Simulation summary

Formula  Case  Functional  Remark  Result
amorphous InGaZnO4 with a low mass density of 5.53 g cm⁻³  O atom (of a hydroxyl; neighbours Ga at 2.12 Å (which has 5 O), In at 2.23 Å (6 O), In at 2.27 Å (5 O); H at 0.964 Å; 0.96 Å from the defect) at interstitial H (charge +1; as a hydroxyl; nearest metals In at 2.6 Å, Ga at 2.6 Å, In at 3.0 Å, Ga at 3.0 Å and Zn at 3.5 Å)  DFT-r2SCAN  not checked against measurements; a learned potential made the glass; includes a lasting rearrangement of the glass; without the cell's charged background, about 0.2 eV higher per unit of positive charge; with the core hole its sign may differ  initial-state O 1s core-level binding energy shift relative to the O average in the defect-free film 0.65 eV; initial-state ΔBE(O 1s) vs. the same atom without the defect 1.05 eV
non-crystalline In-Ga oxide of metal composition In:Ga = 3:1  O atom (bonded to 4 In; 3.05 Å from the defect) (the higher in shift of 2 such) at an O vacancy holding two H (charge +2; as one H on metal and a hydroxyl; the missing O was bonded to 3 In; nearest metals In at 1.8 Å, In at 2.2 Å, In at 2.3 Å, In at 3.7 Å and In at 3.7 Å)  DFT-r2SCAN  not checked against measurements; a learned potential made the glass; without the cell's charged background, about 0.2 eV higher per unit of positive charge; with the core hole its sign may differ  initial-state O 1s core-level binding energy shift relative to the O average in the defect-free film 0.47 eV; initial-state ΔBE(O 1s) vs. the same atom without the defect 0.36 eV
non-crystalline In-Zn oxide of metal composition In:Zn = 1:5  O atom (neighbours Zn at 1.91 Å (which has 4 O), Zn at 2.00 Å (4 O), Zn at 2.01 Å (4 O), Zn at 2.05 Å (4 O)), sample 2, generated by quenching, no defect introduced  DFT-r2SCAN  not checked against measurements; a learned potential made the glass  initial-state O 1s core-level binding energy shift relative to the O average in the defect-free film -0.26 eV
non-crystalline Ga-Zn oxide of metal composition Ga:Zn = 5:1  O atom (bonded to 1 Ga and 2 Zn; 2.69 Å from the defect) at an O vacancy holding one H (charge -1; as H on metal; the missing O was bonded to 3 Ga; nearest metals Ga at 1.5 Å, Ga at 1.7 Å, Ga at 2.1 Å, Ga at 3.2 Å and Ga at 3.4 Å)  DFT-r2SCAN  not checked against measurements; a learned potential made the glass; metals trap two of the electrons, and in HSE06 such forms are almost never as stable as charge +1; without the cell's charged background, about 0.2 eV higher per unit of positive charge; with the core hole its sign may differ  initial-state O 1s core-level binding energy shift relative to the O average in the defect-free film -0.36 eV; initial-state ΔBE(O 1s) vs. the same atom without the defect 0.42 eV
amorphous InGaZnO_x (In/Ga/Zn molar ratio 1/3/2)  O atom (bonded to 1 In, 1 Ga and 1 Zn; 3.71 Å from the defect) at interstitial H (charge +1; as a hydroxyl; nearest metals Ga at 2.5 Å, In at 2.6 Å, Zn at 2.7 Å, Ga at 2.9 Å and Ga at 3.3 Å)  DFT-r2SCAN  not checked against measurements; a learned potential made the glass; without the cell's charged background, about 0.2 eV higher per unit of positive charge; with the core hole its sign may differ  initial-state O 1s core-level binding energy shift relative to the O average in the defect-free film -0.60 eV; initial-state ΔBE(O 1s) vs. the same atom without the defect 0.10 eV
amorphous InGaZnO_x (In/Ga/Zn molar ratio 3/2/1)  O atom (bonded to 2 Ga and 2 Zn; 2.93 Å from the defect) at interstitial H (charge -1; as a hydroxyl; nearest metals Ga at 2.3 Å, Zn at 2.5 Å, Ga at 2.6 Å, In at 2.8 Å and In at 2.8 Å)  DFT-r2SCAN  not checked against measurements; a learned potential made the glass; metals trap two of the electrons, and in HSE06 such forms are almost never as stable as charge +1; includes a lasting rearrangement of the glass; without the cell's charged background, about 0.2 eV higher per unit of positive charge; with the core hole its sign may differ  initial-state O 1s core-level binding energy shift relative to the O average in the defect-free film 0.43 eV; initial-state ΔBE(O 1s) vs. the same atom without the defect 0.02 eV
amorphous In-Zn oxide (In:Zn = 1:2)  O atom (bonded to 2 In and 2 Zn; 3.25 Å from the defect) at an O vacancy holding one H (charge +1; as H on metal; the missing O was bonded to 2 In and 2 Zn; nearest metals Zn at 2.0 Å, Zn at 2.1 Å, In at 2.1 Å, In at 2.4 Å and Zn at 3.4 Å)  DFT-r2SCAN  not checked against measurements; a learned potential made the glass; without the cell's charged background, about 0.2 eV higher per unit of positive charge; with the core hole its sign may differ  initial-state O 1s core-level binding energy shift relative to the O average in the defect-free film 0.49 eV; initial-state ΔBE(O 1s) vs. the same atom without the defect 0.15 eV
amorphous InGaZnO_x (In/Ga/Zn molar ratio 4/2/3)  O atom (bonded to 1 In and 2 Ga; 2.68 Å from the defect) at interstitial H (charge -1; as a hydroxyl; nearest metals Zn at 2.3 Å, Ga at 2.3 Å, Zn at 2.6 Å, Zn at 2.7 Å and In at 2.7 Å)  DFT-r2SCAN  not checked against measurements; a learned potential made the glass; metals trap two of the electrons, and in HSE06 such forms are almost never as stable as charge +1; without the cell's charged background, about 0.2 eV higher per unit of positive charge; with the core hole its sign may differ  initial-state O 1s core-level binding energy shift relative to the O average in the defect-free film 0.13 eV; initial-state ΔBE(O 1s) vs. the same atom without the defect 0.14 eV
non-crystalline In-Zn oxide of metal composition In:Zn = 1:1  O atom (bonded to 2 In and 2 Zn; 2.59 Å from the defect) at an O vacancy holding one H (charge +1; as H on metal; the missing O was bonded to 4 In; nearest metals In at 2.1 Å, In at 2.2 Å, In at 2.8 Å, Zn at 3.2 Å and In at 3.2 Å)  DFT-r2SCAN  not checked against measurements; a learned potential made the glass; includes a lasting rearrangement of the glass; without the cell's charged background, about 0.2 eV higher per unit of positive charge; with the core hole its sign may differ  initial-state O 1s core-level binding energy shift relative to the O average in the defect-free film 0.18 eV; initial-state ΔBE(O 1s) vs. the same atom without the defect -0.24 eV
amorphous InGaZnO_x (In/Ga/Zn molar ratio 1/1/2)  O atom (bonded to 1 Ga and 2 Zn; to 1 In, 1 Ga and 2 Zn without the defect; 3.04 Å from the defect) at an O vacancy holding two H (charge +2; as one H on metal and a hydroxyl; the missing O was bonded to 3 In and 1 Zn; nearest metals Zn at 1.9 Å, In at 2.0 Å, In at 2.3 Å, In at 2.9 Å and Zn at 3.7 Å)  DFT-r2SCAN  not checked against measurements; a learned potential made the glass; without the cell's charged background, about 0.2 eV higher per unit of positive charge; with the core hole its sign may differ  initial-state O 1s core-level binding energy shift relative to the O average in the defect-free film 0.35 eV; initial-state ΔBE(O 1s) vs. the same atom without the defect 0.09 eV
non-crystalline In-Ga oxide of metal composition In:Ga = 1:2  O atom (bonded to 2 In and 1 Ga; 2.68 Å from the defect) at an O vacancy (charge 0; the missing O was bonded to 1 In and 2 Ga; nearest metals Ga at 1.6 Å, Ga at 1.7 Å, In at 2.2 Å, In at 3.3 Å and Ga at 3.5 Å)  DFT-r2SCAN  not checked against measurements; a learned potential made the glass; with the core hole its sign may differ  initial-state O 1s core-level binding energy shift relative to the O average in the defect-free film -0.69 eV; initial-state ΔBE(O 1s) vs. the same atom without the defect -0.09 eV
amorphous In-Ga-Zn oxide (In:Ga:Zn = 2:1:2)  O atom (bonded to 2 In and 2 Zn; 2.99 Å from the defect) at an O vacancy holding one H (charge +1; as H on metal; the missing O was bonded to 1 In, 1 Ga and 1 Zn; nearest metals Ga at 1.6 Å, Zn at 2.0 Å, In at 2.4 Å, Zn at 3.5 Å and Zn at 3.7 Å)  DFT-r2SCAN  not checked against measurements; a learned potential made the glass; without the cell's charged background, about 0.2 eV higher per unit of positive charge; with the core hole its sign may differ  initial-state O 1s core-level binding energy shift relative to the O average in the defect-free film 0.57 eV; initial-state ΔBE(O 1s) vs. the same atom without the defect 0.42 eV
amorphous In-Ga-Zn oxide (In:Ga:Zn = 5:1:6)  O atom (bonded to 2 In and 1 Zn; 3.30 Å from the defect) at an O vacancy (charge 0; the missing O was bonded to 1 In, 1 Ga and 2 Zn; nearest metals Ga at 1.7 Å, In at 1.8 Å, Zn at 1.9 Å, Zn at 2.8 Å and Zn at 2.9 Å)  DFT-r2SCAN  not checked against measurements; a learned potential made the glass; with the core hole its sign may differ  initial-state O 1s core-level binding energy shift relative to the O average in the defect-free film -0.18 eV; initial-state ΔBE(O 1s) vs. the same atom without the defect -0.02 eV
amorphous InGaZnO_x (In/Ga/Zn molar ratio 10/1/1)  O atom (bonded to 2 In and 1 Ga; 2.84 Å from the defect) at an O vacancy holding one H (charge +1; as H on metal; the missing O was bonded to 2 In, 1 Ga and 1 Zn; nearest metals In at 2.1 Å, Zn at 2.2 Å, In at 2.2 Å, Ga at 2.4 Å and In at 3.6 Å)  DFT-r2SCAN  not checked against measurements; a learned potential made the glass; without the cell's charged background, about 0.2 eV higher per unit of positive charge; with the core hole its sign may differ  initial-state O 1s core-level binding energy shift relative to the O average in the defect-free film 0.07 eV; initial-state ΔBE(O 1s) vs. the same atom without the defect 0.08 eV
amorphous InGaZnO_x (In/Ga/Zn molar ratio 1/1/4)  O atom (bonded to 1 In and 3 Zn; 3.06 Å from the defect) at an O vacancy (charge 0; the missing O was bonded to 4 Zn; nearest metals Zn at 1.5 Å, Zn at 1.8 Å, Zn at 1.9 Å, Zn at 2.8 Å and Zn at 3.3 Å)  DFT-r2SCAN  not checked against measurements; a learned potential made the glass; with the core hole its sign may differ  initial-state O 1s core-level binding energy shift relative to the O average in the defect-free film 0.53 eV; initial-state ΔBE(O 1s) vs. the same atom without the defect -0.02 eV
amorphous In-Ga oxide (In:Ga = 1:1)  O atom (bonded to 2 In and 1 Ga; 2.94 Å from the defect) at an O vacancy (charge +2; the missing O was bonded to 2 In and 1 Ga; nearest metals In at 2.2 Å, In at 2.4 Å, Ga at 2.8 Å, Ga at 3.1 Å and Ga at 3.4 Å)  DFT-r2SCAN  not checked against measurements; a learned potential made the glass; includes a lasting rearrangement of the glass; without the cell's charged background, about 0.2 eV higher per unit of positive charge; with the core hole its sign may differ  initial-state O 1s core-level binding energy shift relative to the O average in the defect-free film 0.15 eV; initial-state ΔBE(O 1s) vs. the same atom without the defect 0.39 eV
amorphous InGaZnO_x (In/Ga/Zn molar ratio 2/1/1)  O atom (bonded to 2 Ga and 1 Zn; 3.78 Å from the defect) at interstitial H (charge -1; as a hydroxyl; nearest metals Zn at 2.4 Å, Zn at 2.5 Å, In at 2.6 Å, In at 2.8 Å and In at 3.0 Å)  DFT-r2SCAN  not checked against measurements; a learned potential made the glass; metals trap two of the electrons, and in HSE06 such forms are almost never as stable as charge +1; without the cell's charged background, about 0.2 eV higher per unit of positive charge; with the core hole its sign may differ  initial-state O 1s core-level binding energy shift relative to the O average in the defect-free film 0.04 eV; initial-state ΔBE(O 1s) vs. the same atom without the defect -0.04 eV
amorphous InGaZnO_x (In/Ga/Zn molar ratio 4/1/1)  O atom (bonded to 3 In and 1 Zn; 3.55 Å from the defect) at interstitial H (charge -1; as a hydroxyl; nearest metals In at 2.6 Å, In at 2.6 Å, Zn at 2.7 Å, In at 2.8 Å and In at 2.8 Å)  DFT-r2SCAN  not checked against measurements; a learned potential made the glass; metals trap two of the electrons, and in HSE06 such forms are almost never as stable as charge +1; without the cell's charged background, about 0.2 eV higher per unit of positive charge; with the core hole its sign may differ  initial-state O 1s core-level binding energy shift relative to the O average in the defect-free film -0.68 eV; initial-state ΔBE(O 1s) vs. the same atom without the defect -0.48 eV
non-crystalline Ga-Zn oxide of metal composition Ga:Zn = 1:1  O atom (of a hydroxyl; neighbours Ga at 1.85 Å (which has 4 O), Ga at 1.88 Å (4 O); H at 1.028 Å; 1.03 Å from the defect) at interstitial H (charge +1; as a hydroxyl; nearest metals Ga at 2.4 Å, Ga at 2.5 Å, Ga at 2.5 Å, Zn at 2.6 Å and Zn at 2.7 Å)  DFT-r2SCAN  not checked against measurements; a learned potential made the glass; without the cell's charged background, about 0.2 eV higher per unit of positive charge; with the core hole its sign may differ  initial-state O 1s core-level binding energy shift relative to the O average in the defect-free film 1.33 eV; initial-state ΔBE(O 1s) vs. the same atom without the defect 1.88 eV
amorphous InGaZnO_x (In/Ga/Zn molar ratio 1/4/1)  O atom (bonded to 1 In and 2 Ga; to 1 In, 2 Ga and 1 Zn without the defect; 3.48 Å from the defect) at interstitial H (charge +1; as a hydroxyl; nearest metals In at 2.4 Å, Ga at 2.5 Å, Ga at 2.6 Å, Ga at 2.8 Å and Ga at 3.0 Å)  DFT-r2SCAN  not checked against measurements; a learned potential made the glass; without the cell's charged background, about 0.2 eV higher per unit of positive charge; with the core hole its sign may differ  initial-state O 1s core-level binding energy shift relative to the O average in the defect-free film 0.38 eV; initial-state ΔBE(O 1s) vs. the same atom without the defect 0.10 eV
non-crystalline Ga-Zn oxide of metal composition Ga:Zn = 2:1  O atom (neighbours Ga at 1.85 Å (which has 4 O), Ga at 1.90 Å (3 O), Ga at 1.90 Å (4 O); 2.47 Å from the defect) at an O vacancy holding one H (charge +1; as H on metal; the missing O was bonded to 3 Ga; nearest metals Ga at 1.8 Å, Ga at 2.0 Å, Ga at 2.3 Å, Ga at 3.3 Å and Zn at 3.4 Å)  DFT-r2SCAN  not checked against measurements; a learned potential made the glass; without the cell's charged background, about 0.2 eV higher per unit of positive charge; with the core hole its sign may differ  initial-state O 1s core-level binding energy shift relative to the O average in the defect-free film 1.12 eV; initial-state ΔBE(O 1s) vs. the same atom without the defect 0.48 eV
amorphous In-Zn oxide (In:Zn = 1:3)  O atom (bonded to 1 In and 3 Zn; 3.16 Å from the defect) at an O vacancy (charge 0; the missing O was bonded to 1 In and 3 Zn; nearest metals Zn at 1.4 Å, Zn at 1.8 Å, In at 2.0 Å, Zn at 2.5 Å and Zn at 3.1 Å)  DFT-r2SCAN  not checked against measurements; a learned potential made the glass; the structure isn't a minimum in HSE06; with the core hole its sign may differ  initial-state O 1s core-level binding energy shift relative to the O average in the defect-free film 0.35 eV; initial-state ΔBE(O 1s) vs. the same atom without the defect 0.21 eV
amorphous InGaZnO_x (In/Ga/Zn molar ratio 3/1/1)  O atom (bonded to 3 In and 1 Ga; to 2 In and 1 Ga without the defect; 2.85 Å from the defect) at an O vacancy (charge 0; the missing O was bonded to 3 In and 1 Ga; nearest metals In at 2.1 Å, In at 2.1 Å, Ga at 2.2 Å, In at 2.4 Å and In at 2.6 Å)  DFT-r2SCAN  not checked against measurements; a learned potential made the glass; it may ionize in a larger cell; with the core hole its sign may differ  initial-state O 1s core-level binding energy shift relative to the O average in the defect-free film 0.66 eV; initial-state ΔBE(O 1s) vs. the same atom without the defect 0.46 eV
amorphous InGaZnO_x (In/Ga/Zn molar ratio 1/3/6)  O atom (bonded to 1 Ga and 3 Zn; 2.85 Å from the defect) at interstitial H (charge -1; as a hydroxyl; nearest metals Zn at 2.5 Å, Ga at 2.5 Å, In at 2.6 Å, Zn at 2.6 Å and Zn at 2.9 Å)  DFT-r2SCAN  not checked against measurements; a learned potential made the glass; metals trap two of the electrons, and in HSE06 such forms are almost never as stable as charge +1; includes a lasting rearrangement of the glass; without the cell's charged background, about 0.2 eV higher per unit of positive charge; with the core hole its sign may differ  initial-state O 1s core-level binding energy shift relative to the O average in the defect-free film -0.47 eV; initial-state ΔBE(O 1s) vs. the same atom without the defect -0.53 eV